First-principles data

- sphalerite zinc monoselenide, point defect Fe_i: r2SCAN meta-GGA nearest-neighbour Fe–Se distance, charge state +2 2.45 Å, nearest-neighbour Fe–Zn distance, charge state +1 2.57 Å